Calculated properties

[rev-vdW-DF2] WMoTe4 (P-6m2) (remark: doubtful): reciprocal of the direction-averaged inverse hole effective mass = 1.446 mₑ
[AM05] ScGaAl2N4 (P3m1): reciprocal of the direction-averaged inverse hole effective mass = 0.793 mₑ
[PBE] InAlBN3 (P3m1) (remark: doubtful: the gap is so narrow that the bands may be inverted): reciprocal of the direction-averaged inverse hole effective mass = 0.516 mₑ
[PBEsol] BiSbSe3, sheet: reciprocal of the direction-averaged inverse hole effective mass = 0.442 mₑ
[rev-vdW-DF2] ordered GeS0.25Se0.5Te0.25 (Pm), uniaxial strain ∥ [010]: +4.5%: reciprocal of the direction-averaged inverse hole effective mass = 0.325 mₑ, energy difference ΔE with respect to the unstrained lattice = 6.995 meV/atom, axial stress under uniaxial loading (tensile positive) = 2.054 GPa
[mBJ] PbWO5 (Pm): reciprocal of the direction-averaged inverse hole effective mass = 2.381 mₑ
[GLLB-SC] GeSi2C3 (P63mc), -0.8% isotropic strain within the (11-20) plane: reciprocal of the direction-averaged inverse hole effective mass = 0.656 mₑ
[PBEsol] HAlO2, sheet: reciprocal of the direction-averaged inverse hole effective mass = 0.750 mₑ
[r2SCAN+D4] high quartz (SiO2), -2% isotropic strain within the (11-20) plane (remark: doubtful): reciprocal of the direction-averaged inverse hole effective mass = 2.428 mₑ
[r2SCAN] Ca4GeN4 (P21/c), +3% isotropic strain within the (010) plane (remark: doubtful): reciprocal of the direction-averaged inverse hole effective mass = 1.086 mₑ, energy difference ΔE with respect to the unstrained lattice = 16.21 meV/atom
[optB88-vdW] GaIn3O6 (Pm), +2% uniaxial strain along [100] (remark: doubtful): reciprocal of the direction-averaged inverse hole effective mass = 2.059 mₑ
[PBE+D3(BJ)] ordered IrCl1.5Br1.5 (Pm): reciprocal of the direction-averaged inverse hole effective mass = 2.608 mₑ
[r2SCAN+rVV10] ordered CdSn0.5Si0.5N2 (Pc), under +4.5% shear between [010] and [001]: reciprocal of the direction-averaged inverse hole effective mass = 0.497 mₑ
[PBEsol] ordered YIn0.5Ga0.5O3 (P-6m2), (0001) biaxial strain, ε_∥ = +2%, ε_⊥ = 0: reciprocal of the direction-averaged inverse hole effective mass = 1.129 mₑ, energy difference ΔE with respect to the unstrained lattice = 10.77 meV/atom, average in-plane normal stress (+ tensile, − compressive) = 6.567 GPa
[PBEsol] TeTiO4 (Cmmm): reciprocal of the direction-averaged inverse hole effective mass = 1.583 mₑ
[PBE+D3] ordered Sn0.5Si0.5O2 (P-421m), -0.75% isotropic strain within the (001) plane: reciprocal of the direction-averaged inverse hole effective mass = 1.588 mₑ
[PBE] B1 CaO, at a pressure of 0.5 GPa: reciprocal of the direction-averaged inverse hole effective mass = 0.857 mₑ
[r2SCAN+rVV10] krieselite (Al2GeO4F2): reciprocal of the direction-averaged inverse hole effective mass = 2.107 mₑ
[PBE] Pb3WO5BrCl (Cmcm), (010) biaxial strain, ε_∥ = -3%, ε_⊥ = 0: reciprocal of the direction-averaged inverse hole effective mass = 0.799 mₑ, energy difference ΔE with respect to the unstrained lattice = 15.49 meV/atom, average in-plane normal stress (+ tensile, − compressive) = -4.465 GPa
[PBE] ordered Cd0.5Zn0.5Se (P3m1): reciprocal of the direction-averaged inverse hole effective mass = 0.203 mₑ, modulus of rigidity (Hill average) = 19.00 GPa, modulus of elasticity (Hill average) = 50.37 GPa, elastic tensor component C11 = 72.20 GPa, elastic tensor component C12 = 36.62 GPa
[rSCAN] Y3CF5 (P-62m) (remark: doubtful): reciprocal of the direction-averaged inverse hole effective mass = 0.611 mₑ
[r2SCAN] ordered Ge0.2Si0.8C (Imm2), at the lattice parameters of SnSi4C5: reciprocal of the direction-averaged inverse hole effective mass = 0.517 mₑ
[LDA] spinel CdIn2O4 (remark: doubtful): reciprocal of the direction-averaged inverse hole effective mass = 3.211 mₑ
[SCAN] SnCSi2O8 (C2), (001) biaxial strain, ε_∥ = -2.25%, ε_⊥ = 0 (remark: doubtful): reciprocal of the direction-averaged inverse hole effective mass = 3.443 mₑ